B3LYP-D4/C-PCM with no outer waters predicts that [Zr(C$_{2}$H$_{3}$O$_{2}$)$_{2}$(OH)$_{3}$]⁻ dissolved in water (distorted pentagonal bipyramidal, singlet, ligand bound by 4 carboxyl O; ligand, in any protonation state: acetate) has a shortest bond length from Zr to the ligand's carboxyl O of 2.299 Å, a longest bond length from Zr to the ligand's carboxyl O of 2.355 Å, a shortest bond length from Zr to hydroxide of 2.023 Å and a longest bond length from Zr to hydroxide of 2.040 Å. B3LYP-D4/C-PCM with no outer waters gives aqueous [Zr(C3H2O4)2(OH)(H2O)2]⁻ (pentagonal bipyramidal, singlet, ligand bound by 4 carboxyl O; ligand, in any protonation state: malonate) a shortest bond length from Zr to the ligand's carboxyl O of 2.128 Å, a longest bond length from Zr to the ligand's carboxyl O of 2.182 Å, a bond length from Zr to hydroxide of 1.977 Å and a bond length from Zr to water of 2.320 Å.